Simulation summary

formula, case, functional, remark, result
clean Ir(111), "O atom (bonded to H and O) of intact adsorbed H2O2, areal coverage of 0.98 per square nanometer", r2SCAN ΔSCF on r2SCAN+rVV10 geometries, "at best metastable, as a reacted form is lower", BE(O 1s) relative to the Fermi edge with single-line experimental calibration 531.70 eV
"metal-insulator-metal stack (amorphous HfO2, TiN(001) electrodes, O excess of 5.2 atoms/nm²)", "O atom (bonded to 1 B at 1.42 Å, 1 Ti at 2.06 Å and 1 Hf at 2.12 Å; bonded to the added B; 1.9 Å into the amorphous HfO2 from the electrode's outer plane) at interstitial B (2.4 Å into the amorphous HfO2 from the electrode's outer plane) in a stack", PBEsol ΔSCF on r2SCAN geometries, "atoms' shifts narrowly missed their lab check; one small model of the interface; the stack has a lower, rebuilt form; includes a wider rearrangement of the stack; the oxide's binding energies are probably too high", "O 1s XPS peak position in binding energy (EF = 0, calibrated to one measured peak) 531.64 eV"
monoclinic HfO2(010) film with W(110) top and bottom electrodes and 5.6 × 10¹⁴ cm⁻² of extra oxygen, O atom (bonded to 2 Hf at 1.99 Å with an angle of 109°; 2.0 Å from the defect's centre; 1.8 Å into the monoclinic HfO2(010) from the electrode's outer plane) at a W vacancy (in the electrode's outer plane) in a stack, LAK ΔSCF on r2SCAN geometries, atoms' shifts narrowly missed their lab check; one small model of the interface; the oxide's binding energies are probably too high, "O 1s XPS peak position in binding energy (EF = 0, calibrated to one measured peak) 530.23 eV"
bare a-InGaZnO4 surface, "O atom (in OH; bonded to H, and to Ga and In of the surface) of reacted H2O (split into OH (on Ga and In) and H (on O)), areal coverage of 0.86 per square nanometer", r2SCAN ΔSCF on r2SCAN+rVV10 geometries, "its lab check passed, but had no case like this; one small patch, and a learned potential made the glass; other products may be lower", "O 1s binding energy (referenced to the vacuum level of the adsorbate-free surface, calibrated to one measured line) 538.43 eV; O 1s chemical shift referenced to the substrate's own O 1s line 2.39 eV; O 1s core-level shift excluding final-state screening, relative to the same line of the substrate 1.34 eV; relaxation contribution to the O 1s chemical shift with respect to the substrate peak 1.05 eV"
Mo(110) surface with a 1/2 ML (2×1) oxygen overlayer in threefold sites, "O atom (bonded to C, and to 2 Mo of the surface) of intact adsorbed acetylacetone (enol), areal coverage of 0.89 per square nanometer", r2SCAN ΔSCF on r2SCAN+rVV10 geometries, "its lab check passed, but had no case like this; at best metastable, as a reacted form is lower", BE(O 1s) relative to the Fermi edge with single-line experimental calibration 532.08 eV
clean Ru(0001), "O atom (in CH2O; bonded to C, and to 2 Ru of the surface) of the adsorbed product of the step OMe* → H2C=O* + H* (earlier: OMe is adsorbed alone), areal coverage of 0.99 per square nanometer", r2SCAN ΔSCF on r2SCAN+rVV10 geometries, the product may have lower forms, BE(O 1s) relative to the Fermi edge with single-line experimental calibration 530.59 eV
"hydroxylated m-HfO2(-111) with 2.3 terminal OH, 2.3 bridging OH and 2.3 H2O per nm²", "O atom (in C2H3O2; bonded to C; accepting 3 H bonds from O) of reacted acetic acid (split into C2H3O2 (on Hf) and H (on O)), areal coverage of 0.76 per square nanometer", r2SCAN ΔSCF on r2SCAN+rVV10 geometries, "its lab check passed, but had no case like this; other products may be lower", "O 1s binding energy (referenced to the vacuum level of the adsorbate-free surface, calibrated to one measured line) 536.67 eV; O 1s chemical shift referenced to the substrate's own O 1s line 1.94 eV; O 1s core-level shift excluding final-state screening, relative to the same line of the substrate 0.78 eV; relaxation contribution to the O 1s chemical shift with respect to the substrate peak 1.16 eV"
hydroxylated MgO(111) (13.1 bridging OH/nm²), "O atom (in C2F3O2; bonded to C; accepting 2 H bonds from O) of the adsorbed product of the step OH* + CF3COOH → O2CCF3* + H2O, areal coverage of 1.09 per square nanometer", PBEsol ΔSCF on r2SCAN+rVV10 geometries, "its lab check passed, but had no case like this; the product may have lower forms; less sure, as electrons probably drifted into a level that the hole pulls down", "O 1s binding energy (referenced to the vacuum level of the adsorbate-free surface, calibrated to one measured line) 535.41 eV; O 1s chemical shift referenced to the substrate's own O 1s line 3.04 eV"
surface-hydroxylated (0001) α-Al2O3 (areal density of bridging OH = 15.3 nm⁻²), "O atom (in H2HfO2; bonded to H and Hf; one of 2 alike) of the adsorbed product of the step O-H* + O-Hf(OH)3* → (O)2Hf(OH)2* + H2O (earlier: HfCl4 binds at O-H and loses Cl as HCl, then H2O replaces the grafted group's Cl with OH, releasing HCl (three times)), areal coverage of 0.73 per square nanometer", HSE06 ΔSCF on r2SCAN+rVV10 geometries, "its lab check passed, but had no case like this; the product may have lower forms", "O 1s binding energy (referenced to the vacuum level of the adsorbate-free surface, calibrated to one measured line) 535.39 eV; O 1s chemical shift referenced to the substrate's own O 1s line 1.24 eV"
"amorphous SiO2 after drying, with 1.4 free OH/nm² and exposed, strained Si centers", "O atom (in C3H5O2; bonded to C, and to Si of the surface) of reacted EtCOOH (split into C3H5O2 (on Si) and H (on O)), areal coverage of 0.69 per square nanometer", PBEsol ΔSCF on r2SCAN+rVV10 geometries, "its lab check passed, but had no case like this; one small patch, and a learned potential made the glass; the surface is metastable, as it has a lower form; other products may be lower", "O 1s binding energy (referenced to the vacuum level of the adsorbate-free surface, calibrated to one measured line) 539.08 eV; O 1s chemical shift referenced to the substrate's own O 1s line 0.90 eV"
"GaAs(110), with one OH on each top Ga and one H on each top As", "surface O atom (bonded to Ga, and to Si of the adsorbate; 0.1 Å below the adsorbate-free surface's top heavy atom) beside the adsorbed product of the step O-H* + SiMe3(NMe2) → O-SiMe3* + HNMe2, coverage 0.74 per nm²", PBEsol ΔSCF on r2SCAN+rVV10 geometries, "its lab check passed, but had no case like this; the surface is metastable, as it has a lower form; the product may have lower forms", "O 1s binding energy (referenced to the vacuum level of the adsorbate-free surface, calibrated to one measured line) 535.03 eV"
bare RuAl(110), "O atom (bonded to C and Al, and to Al of the surface) of intact adsorbed AlMe2(OiPr), coverage 1.00 per nm²", RPBE ΔSCF on r2SCAN+rVV10 geometries, "its lab check passed, but had no case like this; at best metastable, as a reacted form is lower", BE(O 1s) relative to the Fermi edge with single-line experimental calibration 531.50 eV